compound; symmetry; case; method; remark; result; experimental value
Cu2NiO3; P42/mmc, tetragonal; -; DFT (LDA); -; frequency of the lowest Γ-point optical mode (negative values denote imaginary frequencies) 12.19 cm⁻¹; -
anatase titanium(IV) oxide; I41/amd, tetragonal; -; DFT-PBE; doubtful: it includes the strain energy of another functional's geometry; formation energy -3.02 eV/atom; formation enthalpy = -939.7 kJ/mol, or -3.246 eV/atom (anatase, 298 K)
W2Mo2SSe7; Cm, monoclinic; under biaxial strain of +1.5% in the (100) plane; PBE+D3(BJ); -; "mh* (harmonic average over directions) 0.788 m_0; strain energy Es 6.208 meV atom⁻¹; average in-plane stress (σxx + σyy)/2 (tensile > 0) 3.322 GPa"; -
Mg4ZnO5; R-3m; -; PW91; doubtful: it includes the strain energy of another functional's geometry; formation energy -2.53 eV/atom; -
Ga2AlPAs2; Pm; +2% biaxial strain in the (001) plane, other dimensions held; DFT-PBE; -; me* 0.07 m_0; -
VAlO3; R3c, rhombohedral; ferromagnetic (0001) planes stacked antiferromagnetically; DFT-PBE; -; "highest spin moment of any atom 1.402 μ_B; energy difference E − EFM (reference initialized as FM) 103.4 meV per V atom"; -
lonsdaleite elemental silicon; -; +1% biaxial strain parallel to (10-10), zero out-of-plane strain; DFT-PBE; -; "average nearest-neighbor distance ⟨dNN⟩ 2.372 angstrom; minimum distance from Si to its nearest neighbors 2.372 angstrom; distance from Si to its farthest first-shell neighbor 2.401 angstrom"; -
Zn3S2Se; Cm; -; DFT-PBEsol; -; mh* (harmonic average over directions) 0.368 m_0; -
InNaO; P4/mmm; -; MACE-MPA-0 (machine-learned potential); -; V/N 16.7 Å3/atom; -
CdCoF4; Cmmm; -; DFT-PBEsol; -; V/N 13.3 Å3/atom; -
YGaAlN3; Cm, monoclinic; +1.5% [001] uniaxial strain; DFT-PBE; -; "lattice constant a 5.834 angstrom; lattice constant b 10.22 angstrom; c 5.308 angstrom; calculated density 4.777 g/cm³; average nearest-neighbor distance ⟨dNN⟩ 1.986 angstrom; minimum distance from N to its nearest neighbors 1.906 angstrom"; -
LiCrRu2; Fm-3m, cubic; under biaxial strain of +1% in the (001) plane; WC; -; theoretical band gap Eg 0.00 eV; -